Simulation summary

r2SCAN+rVV10 gives the ligand transfer F* + BCl3 → Cl* + BFCl2, which hands Cl to a top Al atom (originally bonded to 5 F; already with 1 Cl in place of as many F) on alpha-AlF₃ (01-12), 5-fold coordinated site (in-plane supercell area: 1.92 nm2) (remark: not checked against measurements; other bonds change too; the ligand ends on another atom) a reaction energy from the strongest-bound state located to the separated products of 1.21 eV.
PBEsol ΔSCF on r2SCAN+rVV10 geometries predicts that an O atom (in OH; bonded to H, and to Pd of the surface; accepting an H bond from O) of reacted H2O2 (split into 2 × OH (on Pd)) on bare Pd(111) (coverage 0.95 per nm²) (remark: not checked against measurements; other products may be lower) has an O 1s core-level shift relative to O bonded to H and O in gas-phase H₂O₂ (adsorbate-free surface's work function added) of -5.96 eV.
r2SCAN meta-GGA gives C on Si's site next to a vacancy of Si in zinc-blende SiGe (F-43m) (an ordered alloy, charge +1, Cs symmetry, local vibrational mode: the 2nd highest of 3) (remark: the cell may be too small; may depend on the cell's size and k-points) a fraction of the mode's kinetic energy localized on the defect's C atom of 0.93, a higher of the kinetic energy distribution (KED) fractions for the 2 germanium atoms 2.11 Å from the defect's carbon of 0.02, a kinetic energy fraction of the mode localized on the smaller contributor of the 2 Ge neighbors at 2.11 Å from the defect C of 0.02 and a vibration angle of the defect's C atom from a ⟨110⟩ direction of 0 degrees.
PBE0-D3(BJ)//ωB97X-D3(BJ) gives the gas-phase ligand exchange via proton transfer NbI₅ + HN(CH₃)₂ → Nb(N(CH₃)₂)I4 + HI (remark: the same calculation in ωB97M-V missed its lab check on activation energies; one step's saddle wasn't found in DFT) an enthalpy of the singlet transition state for step 2 of 2 relative to the separated reactants at 298 K of 4.1 kJ mol⁻¹.
ωB97M-V/SMD//B3LYP-D4 predicts that the aqueous cleavage of the Ge-Ge bond of GeH2-Ge on an edge of a ten-atom cage cut from germanium and capped with H, as on a (100) face (a cluster model of germanium) by F⁻ (3 additional explicit water molecules, 1 M etchant, direct pathway without adduct formation) (remark: this method missed its lab check; the change with temperature is unreliable; ωB97M-V's barriers for Ge and SiGe are far above those from measured etch rates) has an activation free energy at 80 °C (largest rise from the reactants or any earlier minimum) of 166.2 kJ mol⁻¹ and a log10 of the per-bond transition state theory rate in s⁻¹ at 80 °C in 1 M etchant of -11.7.
HSE06 hybrid DFT predicts that substitutional Bi adjacent to substitutional Bi (Bi_Si–Bi_Si) in diamond cubic silicon (#227) (μ_tot(q = +2) = 0 μB, μ_tot(q = +1) = 1 μB) (remark: one charge is never the lowest (negative U); the pair isn't bound at some charges; depends on the cell's size) has a double donor level (2+/+) above Ev of 0.81 eV and a double donor level (2+/+) below Ec of 0.33 eV.
r2SCAN meta-GGA predicts that a Ga atom (bonded to 4 O; 3.96 Å from the defect) at interstitial H (charge -1; as a hydroxyl; nearest metals Ga at 2.4 Å, In at 2.7 Å, Ga at 3.0 Å, Ga at 3.3 Å and Ga at 3.4 Å) in amorphous In-Ga-Zn oxide (In:Ga:Zn = 1:4:1) (remark: not checked against measurements; a learned potential made the glass; metals trap two of the electrons, and in HSE06 such forms are almost never as stable as charge +1; includes a lasting rearrangement of the glass; without the cell's charged background, about 0.2 eV higher per unit of positive charge; with the core hole its sign may differ) has an initial-state chemical shift of the Ga 1s binding energy from its mean in the defect-free film of -0.23 eV and an initial-state contribution to the Ga 1s binding energy shift, referenced to the same atom with no defect present of 0.00 eV.
PBEsol on HSE06 geometries gives Re substituting for Al (Re_Al) in alpha-alumina (charge +2, spin 1, about C1 symmetry, nucleus: Al with 6 O at 1.84 to 1.96 Å, 3.33 Å from the atom with the most spin, the lower in axial coupling's size of 2 such) (remark: the isotropic part lacks core polarization) an isotropic ²⁷Al HFCC of 9.05 MHz and a ²⁷Al anisotropic hyperfine constant b (A∥ = a + 2b) of 1.08 MHz.
LAK ΔSCF on r2SCAN geometries gives an O atom (bonded to 4 Hf at 2.09 to 2.21 Å; 2.6 Å from the defect's centre; 4.0 Å into the monoclinic HfO2(010) from the electrode's outer plane) at interstitial O (1.5 Å outside the electrode's outer plane) in a stack of monoclinic HfO₂(010) between molybdenum(110) electrodes (remark: atoms' shifts narrowly missed their lab check; one small model of the interface; the shift's zero is unsure by a few tenths of an eV) an O 1s core-level shift relative to the mean binding energy 3 to 5.5 Å from the metal in defect-free monoclinic HfO₂(010) of 0.49 eV.
RPBE ΔSCF on r2SCAN+rVV10 geometries predicts that an N atom (in C8H20N2Si; bonded to 2 C and Si) of reacted SiH2(NEt2)2 (split into C8H20N2Si (on O and Ru) and 2 × H (on Ru)) on Ru(0001) surface with a 1/4 ML p(2×2) oxygen adlayer in hcp hollow sites (surface coverage 0.57 nm⁻²) (remark: its lab check passed, but had no case like this; other products may be lower) has a BE(N 1s) relative to the Fermi edge with single-line experimental calibration of 397.87 eV.
r2SCAN meta-GGA gives an In atom (bonded to 5 O; to 6 O without the defect; 2.88 Å from the defect) at an O vacancy (charge 0; the missing O was bonded to 3 In and 1 Zn; nearest metals Zn at 1.6 Å, In at 2.0 Å, In at 2.0 Å, In at 2.9 Å and In at 3.1 Å) in indium zinc oxide (amorphous, 1 In per 1 Zn) (remark: such values missed their lab check, which had only other elements; a learned potential made the glass) an indium-115 quadrupolar coupling C_Q of 140 MHz and an EFG asymmetry parameter η of 0.15.
r2SCAN meta-GGA gives a Ga atom (bonded to 4 O; 3.32 Å from the defect) at an O vacancy (charge +2; the missing O was bonded to 1 In, 2 Ga and 1 Zn; nearest metals Zn at 2.2 Å, Ga at 2.3 Å, Ga at 2.3 Å, In at 2.5 Å and Ga at 3.3 Å) in amorphous In-Ga-Zn oxide (In:Ga:Zn = 2:3:1) (remark: not checked against measurements; a learned potential made the glass; includes a lasting rearrangement of the glass; without the cell's charged background, about 0.2 eV higher per unit of positive charge; with the core hole its sign may differ) an initial-state chemical shift of the Ga 1s binding energy from its mean in the defect-free film of 0.26 eV and an initial-state contribution to the Ga 1s binding energy shift, referenced to the same atom with no defect present of 0.12 eV.
DFT (PBEsol) predicts that polar orthorhombic (Pca21) Hf₀.₅Zr₀.₅O₂ with Ce on 12.5% of the cation sites ((001) film, biaxial strain ε = 0%, one Hf₁₄Zr₁₄Ce₄O₆₄ quasirandom cell, lowest-lying unconstrained +P to −P path found, 32 f.u.) (remark: not checked against measurements) has an activation barrier for ferroelectric switching of 34.5 meV per formula unit.
HISS predicts that a Ga monovacancy adjacent to antisite Zn on the Ga sublattice (V_Ga–Zn_Ga) in monoclinic IGZO (#10) (ordered cation arrangement, net magnetization 4 μB (q = +2), 3 μB (q = +1)) (remark: the same atoms are lower as another defect; the carrier changes its orbital on the way; such barriers missed their lab check, and real ones can be far lower) has an electron capture barrier from Marcus theory (initial charge state +2) of 0.86 eV and an activation barrier for capture of a hole at charge +1, Marcus model of 0.07 eV.
transition-state theory with Eckart tunneling on r2SCAN-D4//ωB97X-D3(BJ) gives the protolytic elimination of HCl from PtCl₂(CO)₂ + HBr to form PtBrCl(CO)₂ in the gas phase (remark: the same calculation in ωB97M-V missed its lab check on rates) a log10(k∞/cm³ molecule⁻¹ s⁻¹) at 100 °C of -19.1, a log10(k∞/cm³ molecule⁻¹ s⁻¹) at 200 °C of -17.9, a log10(k∞/cm³ molecule⁻¹ s⁻¹) at 300 °C of -17.0 and a log10(k∞/cm³ molecule⁻¹ s⁻¹) at 400 °C of -16.4.
HSE06 on r2SCAN+rVV10 geometries predicts that antipolar o-ZrO₂ (Pbca) with 12.5% of cation sites occupied by Al and 6.25% by Mo (0 GPa, Zr₂₆Al₄Mo₂O₆₄ quasirandom supercell, single configuration) (remark: not checked against measurements; the monoclinic phase is strongly distorted) has a relative energy with respect to the monoclinic phase of 120.3 meV per formula unit.
r2SCAN on r2SCAN+rVV10 geometries gives intact adsorbed aniline on uncovered (100) face of copper (surface coverage 0.99 nm⁻²) a work function Φ of the adsorbate/substrate system of 3.21 eV.
r2SCAN+rVV10 predicts that the band of the O-H stretch of hydrogen-bonded OH bonded to Si (the higher in wavenumber of 2 such; one mode per cell) at the reacting site after the step O-H* + Hf(OiPr)4 → O-Hf(OiPr)3* + iPrOH on α-cristobalite SiO2(101) with 4.9 single silanols per nm² (1.6 nm² cell) (remark: such values missed their lab check in r2SCAN+rVV10; the product may have lower forms; rough for a hydrogen-bonded group) has an anharmonic vibrational frequency in the Morse approximation of 3232 cm⁻¹.
r2SCAN ΔSCF gives Si substituting for La adjacent to N substituting for O (Si_La–N_O) in hexagonal lanthanum oxide (#164) (charge +2, on the O site with 4 La at 2.37 to 2.45 Å, atom: Si with 3 O at 1.65 to 1.67 Å and 1 N at 1.77 Å, part of the defect) (remark: such values missed their lab check; the frozen core may make Si's shifts 10 to 20% too large) a Si 2p XPS chemical shift vs. Si on the La site (q = +1) of -0.15 eV, a Si 2p initial-state CLS vs. Si_La (q = +1) of 0.04 eV and a final-state component of the Si 2p CLS (vs. Si_La with q = +1) of -0.19 eV.
r2SCAN+rVV10 gives a pair of nitrogen atoms replacing neighboring selenium atoms on opposite faces of a free-standing 2H-phase MoSe₂ monolayer (remark: a lower bound, as the guest's own compounds aren't counted; not checked against measurements) a formation energy at q = 0 under molybdenum-rich conditions with N₂ gas as the nitrogen source of 0.66 eV and a formation energy at q = 0 under selenium-rich conditions with N₂ gas as the nitrogen source of 2.71 eV.
binary-encounter-Bethe (BEB) theory on G0W0 levels//ωB97X-D3(BJ) gives gaseous CH3OO (name: methylperoxyl radical) (remark: this method missed its lab check) a total electron-impact ionization cross section at the peak of 6.07 Å².
PBEsol on HSE06 geometries predicts that Mn on Ga's site next to Zn on Ga's site in wurtzite GaN (P63mc) (charge +1, spin 1, about Cs symmetry, nucleus: Ga with 4 N at 1.92 to 2.02 Å, 3.19 Å from the atom with the most spin, mean of 2 alike) (remark: the isotropic part lacks core polarization) has a ⁶⁹Ga isotropic hyperfine coupling of 26.5 MHz and an anisotropic part (A∥ − a_iso)/2 of the ⁶⁹Ga hyperfine interaction of 2.79 MHz.
r2SCAN+rVV10//rev-vdW-DF2 predicts that formation of cyclo[CCH(O)CH₂CH₂CCHCHCH]* and H* from cyclo[CCH(O)CH₂CH₂CCHCHCH₂]* on the Rh(100) facet (remark: the same calculation in rev-vdW-DF2 missed its lab check) has a forward activation barrier from the adsorbed reactant of 0.54 eV.
LAK on r2SCAN geometries gives an O atom (bonded to 3 In; 2.81 Å from the defect) at interstitial H (charge +1; as a hydroxyl; nearest metals Ga at 2.4 Å, In at 2.6 Å, In at 2.7 Å, In at 2.9 Å and In at 3.1 Å) in indium gallium oxide (amorphous, 3 In per 1 Ga) (remark: such values missed their lab check; a learned potential made the glass) a C_Q (e²qQ/h) of ¹⁷O of 4.45 MHz.
DD-r2SCAN gives Se substituting for P adjacent to Cd substituting for In (Se_P–Cd_In) in zinc-blende indium phosphide (most stable configuration of each charge state) a lowest principal value of the force dipole tensor at defect charge q = 0 (positive when it dilates the crystal) of 2.5 eV, an intermediate principal elastic dipole component, charge 0 (sign convention: positive = expansive) of 3.1 eV and a largest principal value of the elastic dipole tensor in charge state 0 (positive for lattice expansion) of 3.1 eV.
PBEsol ΔSCF on HSE06 geometries gives an O atom (bonded to 2 Ga at 1.87 to 1.89 Å and 1 Ti at 2.12 Å; bonded to the added Ti; 4.1 Å into the amorphous InGa3Zn2O8 from the interface) at Ti on Ga's site with added H (charge +2; 2.7 Å into the amorphous InGa3Zn2O8 from the interface) in a stack of non-crystalline HfO₂ layer over a non-crystalline InGa₃Zn₂O₈ underlayer (remark: atoms' shifts narrowly missed their lab check; one small model of the interface; includes a wider rearrangement of the stack) an EB − ⟨EB⟩ for O 1s (average taken inside the amorphous InGa₃Zn₂O₈ without the defect) of -0.21 eV, an initial-state term of the O 1s XPS chemical shift, measured from the mean peak position within the amorphous InGa₃Zn₂O₈ layer of the model without the defect of -0.24 eV and a final-state contribution to the O 1s core-level shift relative to the mean line inside defect-free amorphous InGa₃Zn₂O₈ of 0.03 eV.
PBEsol ΔSCF on r2SCAN+rVV10 geometries predicts that an I atom (bonded to Al of the surface) of reacted SiH2I2 (split into H2ISi (on Al and N) and I (on Al)) on clean (10-10) surface of AlN (surface coverage 1.08 nm⁻²) (remark: not checked against measurements; other products may be lower) has an I 3d5/2 binding energy shift relative to I bonded to Si in gas-phase SiH₂I₂ of -2.04 eV.
RPBE on rescaled r2SCAN geometries predicts that a suspended (001)-oriented film, 1.05 nm in thickness, of orthorhombic dinickel silicide (#62) (18 atomic layers, Ni termination top and bottom, bulk-truncated d12(Ni–Si) = 0.64 Å) (remark: this method missed its lab check on elements' work functions) has a Φ of 4.49 eV.
harmonic transition-state theory on r2SCAN+rVV10//rev-vdW-DF2 gives the bond-breaking step Ir(CH₂CHCH₂)(CO)₃* → Ir(CH₂CHCH)(CO)₃* + hydrogen adatom on iridium (211) with a preadsorbed NH density of 7.7 nm⁻² (periodic surface cell of 1.82 square nanometres) (remark: the same calculation in rev-vdW-DF2 missed its lab check on clean surfaces' barriers; the barrier may be far too high, as the path may not begin at the reactant's lowest pose; the barrier may be far too high, as the top wasn't joined to the reactant; no saddle, as the path falls straight to the products; may be too fast, as any rise to the separated fragments isn't counted; further bonds break past the saddle) a log10 of the reactive sticking probability at 300 °C, assuming no blocking by the layer of 0.0.
ωB97X-D3(BJ) gives the reactant complex of the gas-phase protolysis Ir(acac)(cod) + H2O2 → Ir(OOH)(cod) + Hacac (singlet; Hacac: acetylacetone (enol), acac: acetylacetonate, cod: 1,5-cyclooctadiene) a H–O distance (bond formed in the reaction) of 2.76 angstrom and a H–O Mayer BO (bond made in the reaction) of 0.00.
rev-vdW-DF2 gives the reaction Zr(MeCp)(CH3)* → Zr(MeCp)* + CH3* on Si-terminated ZrSi2(021) (axes c < a < b) (remark: this method missed its lab check) a forward activation barrier from the adsorbed reactant of 0.21 eV.
r2SCAN-D4/SMD//B3LYP-D4 predicts that the aqueous cleavage of the W-O bond of WO2(OH)-OWO2OH (a cluster model of WO3) by HCl (3 further explicit waters, etchant at 1 mol/L, its parts already together, a path on which the metal first binds the new group) (remark: this method missed its lab check; the change with temperature is unreliable; the metal has fewer neighbors than in many solids, so may react far more easily than its film; the metal may hold too few waters; ωB97M-V's barriers on metals are below measured ones; forms with a further bridge, which can be much lower, were left out) has a log₁₀(k_TST/s⁻¹) per bond (80 °C, [preassociated etchant] = 1 M) of 5.8.